First-principles data

compound & case & functional & force on the SiH group directed back towards the surface at 5.9 fs [eV/Å] & force on the SiH group directed back towards the surface at 12.59 fs [eV/Å] & force on the SiH group directed back towards the surface at 21.03 fs [eV/Å] & force on the SiH group directed back towards the surface at 34.53 fs [eV/Å] & force on the SiH group directed back towards the surface at 54.03 fs [eV/Å] & force on the SiH group directed back towards the surface at 76.53 fs [eV/Å] \\
\hline
(0001) surface of 4H-SiC with every top-layer Si capped by a single H & recoil ejection of SiH from the surface, kick along the outward normal to the group SiH as a whole, which has 3 Si-C bonds to the surface and whose Si lies 1.49 Å below the highest atom, 0.98 nm² cell at 0 K, one trajectory after a recoil of 13.21 eV & r2SCAN molecular dynamics & 6.84 & 8.37 & 7.47 & 1.97 & 0.37 & 0.19 \\